r2SCAN gives the Y-Pt-Zn compound Y3Pt2Zn3 in P-62m, no. 189 a width of hyperbolic range of 0.00 eV and a mean interband ε2 from 800 to 2500 nm of 49.
r2SCAN predicts that the Rh-Pd compound Rh2Pd3 in R-3m, no. 166 has a formation energy of 0.0 eV per atom.
r2SCAN+U shifted to the HSE06 gap gives NaSrVF6 in P312 an onset of direct absorption at 1 per μm of 7.30 eV, a calculated onset above band gap of 3.57 eV, an onset of direct absorption at 10 per μm of 7.62 eV, a direct absorption at 589 nm of 0.00 per μm and an efficiency of an ideal solar cell 0.5 μm thick by direct absorption of 0.0 %.
r2SCAN predicts that the Ta-Ru-Rh compound Ta5Ru6Rh in Immm, no. 71 has a mean Bader basin volume (Ta) of 12.9 Å³, a mean Bader basin volume (Ru) of 17.4 Å³ and a mean Bader basin volume (Rh) of 16.3 Å³.
HSE06 gives Nb3Cr8Si8 in Pnma a calculated band gap of 0.0 eV.
r2SCAN gives Ce2SrSe2F4 in I4/mmm, no. 139 a calculated least direct gap of 0.75 eV.
r2SCAN predicts that AgTe2F9 in P-1, no. 2 has a nearest neighbours (Te–F) of 1.88 Å and a nearest neighbours (Ag–F) of 2.52 Å.
r2SCAN gives magnesium manganese boride (MgMn2B6) in Immm, no. 71 a mean Bader charge (Mg) of 1.70 e, a mean Bader charge (Mn) of 0.75 e and a mean Bader charge (B) of -0.54 e.
r2SCAN+rVV10 gives InCmSe2 in R-3m, no. 166 a formation energy of -1.4 eV per atom.
HSE06 gives SrScAsH2 in Cmcm a calculated least direct gap of 0.31 eV, a calculated band gap with spin-orbit coupling of 0.29 eV and a calculated least direct gap with spin-orbit coupling of 0.29 eV.
r2SCAN gives Ti2Pt2Cu2InAl in P-4m2 an elastic constant (C11) of 264 GPa, an elastic constant (C12) of 81.2 GPa, an elastic constant (C13) of 160 GPa, an elastic constant (C33) of 189 GPa, an elastic constant (C44) of 90.7 GPa and an elastic constant (C66) of 15.3 GPa.
r2SCAN+rVV10 predicts that rubidium cadmium ruthenium bromide (RbCdRuBr6) in C2, no. 5 has an electrons per atom (filled shells, Rb 4p) of 6.0, a band centre from the valence band top (filled shells, Rb 4p) of -10.41 eV, an electrons per atom (filled shells, Cd 4d) of 10, a band centre from the valence band top (filled shells, Cd 4d) of -8.10 eV, an electrons per atom (filled shells, Ru 4d) of 6.7 and a band centre from the valence band top (filled shells, Ru 4d) of -2.19 eV.